First-principles data

formula & case & method & remark & result \\
\hline
Ru_3 cluster on α-cristobalite SiO$_2$(101) functionalized with F at 4.9 per nm² & lowest heaped or upright form & r2SCAN+rVV10 & - & closest Ru···Ru contact within the cluster 2.20 Å; nearest-neighbor distance to a surface O atom 2.19 Å; net Bader charge of the cluster 0.38 e; cluster-projected net spin moment, Hirshfeld scheme 5.9 μB; energy to detach the cluster from the support with its shape held frozen (positive if bound) 1.36 eV \\
ruthenium cluster containing 4 atoms, supported on molybdenum(110) & lowest heaped or upright form & r2SCAN+rVV10 & - & closest Ru···Ru contact within the cluster 2.36 Å; nearest-neighbor distance to a surface Mo atom 2.41 Å; net Bader charge of the cluster -1.40 e; cluster-projected net spin moment, Hirshfeld scheme 2.6 μB; energy to detach the cluster from the support with its shape held frozen (positive if bound) 13.19 eV \\
monolayer MoSe$_2$ with an adsorbed Ru_3 cluster & lowest flat-lying form & r2SCAN+rVV10 & - & closest Ru···Ru contact within the cluster 2.74 Å; nearest-neighbor distance to a surface Se atom 2.26 Å; net Bader charge of the cluster 0.23 e; cluster-projected net spin moment, Hirshfeld scheme 0.0 μB; energy to detach the cluster from the support with its shape held frozen (positive if bound) 4.43 eV \\
a 3-atom Ru cluster on TiN(111), with a full layer of F in the places of the next N & lowest form found, including any reaction with the surface & r2SCAN+rVV10 & it reacts with the surface, and a lower structure may well be missing; an idealized termination & closest Ru···Ru contact within the cluster 2.48 Å; nearest-neighbor distance to a surface F atom 1.89 Å; net Bader charge of the cluster -0.86 e; cluster-projected net spin moment, Hirshfeld scheme 0.0 μB; energy to detach the cluster from the support with its shape held frozen (positive if bound) 5.70 eV \\
ruthenium cluster containing 6 atoms, supported on silver(111) & lowest heaped or upright form & r2SCAN+rVV10 & - & closest Ru···Ru contact within the cluster 2.24 Å; nearest-neighbor distance to a surface Ag atom 2.70 Å; net Bader charge of the cluster 0.33 e; cluster-projected net spin moment, Hirshfeld scheme 2.4 μB; energy to detach the cluster from the support with its shape held frozen (positive if bound) 7.54 eV \\
Ru_5 supported on β-Si$_3$N$_4$ (10$\bar{1}$0) with 4.5 NH$_2$ per nm² and 4.5 NH per nm² & lowest heaped or upright form & r2SCAN+rVV10 & may include a change of the surface itself; an atom lies within the surface & closest Ru···Ru contact within the cluster 2.28 Å; nearest-neighbor distance to a surface N atom 2.19 Å; net Bader charge of the cluster -0.16 e; cluster-projected net spin moment, Hirshfeld scheme 0.0 μB; energy to detach the cluster from the support with its shape held frozen (positive if bound) 4.64 eV \\
1T-HfS$_2$-monolayer-supported Ru6 cluster & lowest heaped or upright form & r2SCAN+rVV10 & - & closest Ru···Ru contact within the cluster 2.48 Å; nearest-neighbor distance to a surface S atom 2.17 Å; net Bader charge of the cluster 0.47 e; cluster-projected net spin moment, Hirshfeld scheme 2.0 μB; energy to detach the cluster from the support with its shape held frozen (positive if bound) 12.62 eV \\
ruthenium cluster containing 4 atoms, supported on titanium(0001) & lowest flat-lying form & DFT-PBEsol & the program warned about an electronic state; the slab's magnetism may be an artefact & closest Ru···Ru contact within the cluster 2.87 Å; nearest-neighbor distance to a surface Ti atom 2.28 Å; cluster-projected net spin moment, Hirshfeld scheme 0.0 μB; energy to detach the cluster from the support with its shape held frozen (positive if bound) 25.64 eV \\
Ru_4 on clean tetragonal W$_2$N(001) (β-Mo$_2$N structure) & lowest heaped or upright form & DFT-PBEsol & the surface is metastable, as it has a lower form & closest Ru···Ru contact within the cluster 2.36 Å; nearest-neighbor distance to a surface N atom 1.98 Å; net Bader charge of the cluster -1.02 e; cluster-projected net spin moment, Hirshfeld scheme 0.0 μB; energy to detach the cluster from the support with its shape held frozen (positive if bound) 14.05 eV \\
a 4-atom Ru cluster on bare monoclinic HfO2(-111) & lowest heaped or upright form & r2SCAN+rVV10 & - & closest Ru···Ru contact within the cluster 2.30 Å; nearest-neighbor distance to a surface O atom 2.15 Å; net Bader charge of the cluster 0.26 e; cluster-projected net spin moment, Hirshfeld scheme 5.8 μB; energy to detach the cluster from the support with its shape held frozen (positive if bound) 5.95 eV \\
1T-PtSe$_2$-monolayer-supported Ru3 cluster & lowest flat-lying form & r2SCAN+rVV10 & the flat form isn't level & closest Ru···Ru contact within the cluster 2.32 Å; nearest-neighbor distance to a surface Se atom 2.30 Å; net Bader charge of the cluster 0.72 e; cluster-projected net spin moment, Hirshfeld scheme 4.4 μB; energy to detach the cluster from the support with its shape held frozen (positive if bound) 5.25 eV \\
a 2-atom Ru cluster on Pt(111) & lowest flat-lying form & r2SCAN+rVV10 & its magnetic state differs between methods & closest Ru···Ru contact within the cluster 2.35 Å; nearest-neighbor distance to a surface Pt atom 2.47 Å; net Bader charge of the cluster 0.71 e; cluster-projected net spin moment, Hirshfeld scheme 4.0 μB; energy to detach the cluster from the support with its shape held frozen (positive if bound) 7.15 eV \\